Computed values

monoclinic Sc5InN6 [P2/m] was studied in GGA-PBEsol, where its energy of formation equals -1.67 eV per atom.

Within PET-OMat-S (machine-learned potential), orthorhombic Mo5Ir [Cmmm] is found to have an energy of formation of 0.07 eV per atom.

Within vdW-DF-C09, rhombohedral SrNbO2 [R-3m] is found to have an energy of formation of -2.35 eV per atom.

monoclinic InGaAl2Sb4 [Cm] was studied in DFT-LDA (remark: doubtful: it includes the strain energy of another functional's geometry), where its energy of formation equals -0.11 eV per atom.